First-principles data

Q: What does r2SCAN with HSE06 band edges give for 6H-SiC(000-1) covered by NbRh (remark: this method failed its lab check)?
A: The electron injection barrier is 1.02 eV and the hole injection barrier is 1.89 eV.

Task: estimate the r2SCAN result for K as an interstitial at the interface of SiO2 on Si(001), abrupt model (0.42×10¹⁴ per cm²) (remark: an idealized interface; this method failed its lab check).
Answer: ΔE_seg (bulk Si → interface) -5.57 eV and electron potential energy step due to the dopant, SiO2 side minus Si side -1.52 eV

Q: What does HSE06 with spin–orbit coupling give for the ZnSe1−xTex (x = 0.6875)/CdxMg1−xS (x = 0.875) heterojunction (substrate: InP(001))?
A: The CBO (second layer relative to the first layer) is -0.921 eV, the VBO (first layer relative to the second layer) is 1.376 eV, the calculated band gap Eg of the first layer is 1.854 eV and the calculated band gap Eg of the second layer is 2.309 eV.

Task: estimate the r2SCAN+rVV10 with HSE06 band edges result for the hexagonal WSe2(0001)/orthorhombic Li2PdO2(011) heterointerface.
Answer: VBO (film relative to the substrate) 0.15 eV and CBO (film relative to the substrate) -1.68 eV

Q: What does r2SCAN+rVV10 give for orthorhombic InI(010) on top of cubic CaSe(100)?
A: The work of separation W_sep is 0.36 J m-2, the shortest distance across the interface is 3.35 Å and the interfacial dipole is 0.16 eV.

Q: What does r2SCAN+rVV10 give for orthorhombic Ir3Si4(100) on top of monoclinic Ta2O5(100)?
A: The shortest distance across the interface is 1.69 Å and the interfacial dipole is 0.00 eV.

Task: estimate the r2SCAN+rVV10 result for P63/mmc MnAs(10-10) on Fm-3m Au(111).
Answer: work of separation W_sep 1.59 J m-2, shortest distance across the interface 2.46 Å and contact potential across the interface -0.38 eV

Task: estimate the r2SCAN result for O-terminated diamond(001) covered by Pt3Ga.
Answer: specific interfacial energy -0.62 J m-2

Task: estimate the r2SCAN result for the Si0.5Ge0.5/Si(001) interface containing F interstitials (1.69 x 10^14 cm^-2) (remark: the alloy is an ordered stand-in).
Answer: ΔE_seg (bulk Si → interface) -0.03 eV, interfacial segregation energy relative to bulk Si0.5Ge0.5 0.03 eV and partition energy in Si0.5Ge0.5 relative to Si -0.06 eV

Q: What does r2SCAN give for ZnO(10-10) covered by HfN?
A: The specific interfacial energy is -1.41 J m-2.

Task: estimate the r2SCAN+rVV10 result for a stack of two Au2Se3O10 monolayers.
Answer: ideal work of separation 0.389 J m-2, shear-mode force constant per unit area 33.0 GPa/nm and vertical separation Δz from the lower layer's top atom to the upper layer's bottom atom 0.291 Å

Task: estimate the a dielectric-dependent hybrid with spin–orbit coupling result for the K0.5Ag0.5Nb0.75Sb0.25O3/KTaxNb1−xO3 (x = 0.75) heterojunction (substrate: KTaO3(001)) (remark: this method failed a lab check: barrier for electrons).
Answer: CBO (second layer relative to the first layer) 0.298 eV